Calculations on stannite-type Ag2ZnSnS4 with vdW-DF-cx yield a theoretical band-gap energy of 0.19 eV. With DFT-r2SCAN, we obtain for a (110)-oriented IrNi5Zn4 surface (P4/mmm, No. 123) (film thickness 7.4 Å) an E_vac − EF of 4.75 eV.